DFT results

With LAK on r2SCAN geometries, we obtain for an O atom (bonded to 3 In and 1 Zn; 2.83 Å from the defect) at an O vacancy holding one H (charge +1; as H on metal; the missing O was bonded to 3 In; nearest metals In at 1.9 Å, In at 2.0 Å, In at 2.1 Å, Zn at 3.5 Å and In at 3.5 Å) in amorphous In-Zn oxide (In:Zn = 5:1) (remark: such values missed their lab check; a learned potential made the glass) a quadrupole coupling C_Q of ¹⁷O of 2.51 MHz.
Calculations on W self-diffusion along the coincidence interface of W(001) with TiN(001) (matched at 8:9 surface cells, rotated by 45°, TiN strained by -0.2% and -0.2%) with DFT-PBEsol (remark: the same calculation in r2SCAN missed its lab check; an idealized interface) yield a formation energy of the W vacancy of 0.63 eV and a formation energy of the W self-interstitial of 0.69 eV.
Calculations on BAs (F-43m) with 3.12% of the B atoms replaced by Ge (1.1×10²¹ cm⁻³) (neutral dopants in a periodic supercell, undoped r2SCAN lattice parameters, without SOC) with HSE06 on r2SCAN geometries (remark: not checked against measurements) yield a shift of the valence band edge on doping (aligned at the host's cores) of -0.027 eV, a spectral weight kept by the valence band edge of 99 %, a share of the valence band edge on Ge of 2.0 %, a shift of the conduction band edge on doping (aligned at the host's cores) of -0.131 eV, a spectral weight kept by the conduction band edge of 98 % and a share of the conduction band edge on Ge of 5.2 %.
Calculations on the band of the Si-O stretch of OH bonded to Si (the higher in wavenumber of 2 such; one mode per cell) on β-Si$_3$N$_4$(0001) with surface densities of 6.0 nm⁻² for OH and 6.0 nm⁻² for NH (cell area 1.5 nm²) with DFT-PBEsol (remark: not checked against measurements) yield an infrared intensity (per cell, field normal to the surface) of 260 km/mol.
Calculations on Ca on Al's site next to Zr on Al's site in wurtzite AlN (P63mc) (charge +1, spin 1/2, about C1 symmetry) with r2SCAN on HSE06 geometries yield a net spin on all the Al atoms of -0.01 electrons, a net spin on all the Ca atoms of 0.05 electrons, a net spin on all the N atoms of 0.96 electrons and a net spin on all the Zr atoms of 0.00 electrons.
With DFT-r2SCAN, we obtain for N replacing O, plus added H, near the interface of an amorphous Al$_2$O$_3$ layer on amorphous InGa$_3$Zn$_2$O$_8$ (a-InGa$_3$Zn$_2$O$_8$ side of interface 1, d = 6.3 Å) (remark: one site in one model; includes a wider rearrangement of the stack; an unsure charge correction; the passivant doesn't stay bonded at the defect; not checked against measurements) a passivation reaction energy (negative if exothermic) exchanging atoms with H2 molecules (Fermi level at mid-gap of amorphous InGa3Zn2O8) of -1.48 eV.
Calculations on a Ga atom (bonded to 4 O; to 5 O without the defect; 2.87 Å from the defect) at interstitial H (charge -1; as a hydroxyl; nearest metals Ga at 2.3 Å, Ga at 2.5 Å, Ga at 2.6 Å, Ga at 2.7 Å and Ga at 2.9 Å) in amorphous In-Ga-O with In:Ga = 1:5 with LAK on r2SCAN geometries (remark: such values missed their lab check; a learned potential made the glass; metals trap two of the electrons, and in HSE06 such forms are almost never as stable as charge +1; includes a lasting rearrangement of the glass; the sign means little, as η is near 1) yield a quadrupole coupling C_Q of ⁷¹Ga of 9.5 MHz.
Calculations on the point defect $\mathrm{Te_{O}}$ in monoclinic ZrO$_2$ (charge -1, spin 1/2, on the O site with 3 Zr at a mean 2.09 Å, about C1 symmetry, nucleus: Zr with 7 O at 2.06 to 2.26 Å, 3.22 Å from the atom with the most spin) with r2SCAN on HSE06 geometries (remark: not checked against measurements) yield a quadrupole coupling eQVzz/h of ⁹¹Zr of -32.2 MHz.
With LDA on r2SCAN+rVV10 geometries, we obtain for a substrate-free ZrO$_2$ film 6 cation layers thick, cut parallel to the (001) plane of the monoclinic P21/c crystal (2×1 cell, bare, 1 Sr on Zr sites and 1 O vacancy per 54 Å² cell, dopants in the middle layers) (remark: not checked against measurements; the doped film is only metastable) a solution energy (taking up rock-salt SrO and giving off monoclinic ZrO2) of 0.792 eV per Sr and a magnitude of the change on doping in the vacuum-level step of 0.55 eV.
With DFT-HSE06, we obtain for a Ga vacancy near the interface of pseudomorphic Al0.5Ga0.5N on GaN(0001) (4.1 Å into the Al0.5Ga0.5N from interface 1, the Ga face, (0001), of GaN against Al0.5Ga0.5N, at a site bonded to 4 N, Fermi level at the VBM of GaN, against α-Ga) (remark: one site in one model; a hybrid's energy for a metal is a doubtful reference; not checked against measurements) a formation energy (charge 0) of 7.82 eV, a formation energy (charge -1) of 9.20 eV, a formation energy (charge -2) of 10.98 eV and a formation energy (charge -3) of 13.11 eV.
Calculations on the etch step *CoF + *F → CoF2(g) (the Co is an adatom, and takes F from the terrace) on Co(0001) with a terrace F coverage of 1.2 nm⁻² (0.84 nm² surface cell) with transition-state theory on r2SCAN+rVV10 (remark: not checked against measurements; the products lie above the transition state) yield a log10 of the rate constant of crossing the barrier in s⁻¹ (from the start of the path, 25 °C) of 5.0, a log10 of the rate constant of crossing the barrier in s⁻¹ (from the start of the path, 250 °C) of 8.4 and a log10 of the rate constant of crossing the barrier in s⁻¹ (from the start of the path, 600 °C) of 10.2.
Calculations on the band of the O-H stretch of weakly hydrogen-bonded OH bonded to two Hf (the higher in wavenumber of 2 such; one mode per cell) at the reacting site after the step O-H* + (O)2HfCl2* → (O)3HfCl* + HCl (earlier: HfCl4 binds at O-H and loses Cl as HCl, then the grafted group loses Cl as HCl to another O-H; one surface proton had also moved) on hydroxylated monoclinic HfO$_2$(001) slab carrying 7.6 bridging OH groups per square nanometer (cell area 1.1 nm²) with r2SCAN+rVV10 (remark: such values missed their lab check in r2SCAN+rVV10; the product may have lower forms; rough for a hydrogen-bonded group) yield an anharmonic wavenumber (Morse estimate) of 3528 cm-1.
Calculations on an N atom (in C6H18N3Ti; bonded to 2 C and Ti, and to Ga of the surface) of the adsorbed product of the step O-H* + Ti(NMe2)4 → O-Ti(NMe2)3* + HNMe2 on (010)-oriented β-Ga$_2$O$_3$ with a hydroxylated surface (terminal OH: 5.8 × 10¹⁴ cm⁻², bridging OH: 5.8 × 10¹⁴ cm⁻²) (surface coverage 0.73 nm⁻²) with r2SCAN on r2SCAN+rVV10 geometries (remark: the product may have lower forms) yield a Bader charge of N (ground state) of -1.25 e, a Bader charge of N (with the core hole, counting its charge) of -1.20 e and an adsorbate's gain of Bader electrons with the core hole (which overstates the charge transfer) of 0.26.
With DFT-r2SCAN, we obtain for an In atom (neighbours O at 2.11, 2.11, 2.16, 2.20, 2.31 and 2.55 Å; nearest metal Zn at 3.01 Å) in amorphous In-Zn oxide (In:Zn = 1:3) (defect-free, quenched sample 7) (remark: not checked against measurements; a learned potential made the glass) an initial-state In 1s binding-energy shift (relative to its element's mean in the defect-free film) of 0.43 eV.
With HSE06-D3(BJ)//r2SCAN+rVV10, we obtain for the reaction O-H* + TiCl4 → O-TiCl3* + HCl (first ligand exchange) on hydroxylated TiO$_2$ (anatase) (001), 4.7 terminal OH/nm^2 (1.28 nm² surface cell) (remark: not checked against measurements) a reaction energy (from the separated reactants to the separated products, at the best site found) of -0.73 eV.
Calculations on a free-standing (110) film of 6 cation layers cut from rutile (P42/mnm) TiO2 (2×1 cell, bare, doped with 1 Ge for Ti per 38 Å² cell, dopants in the outermost cation layer) with PBEsol on r2SCAN+rVV10 geometries (remark: the same calculation in r2SCAN+rVV10 missed its lab check) yield a segregation energy from the film's middle (negative if favorable) of -0.069 eV per Ge.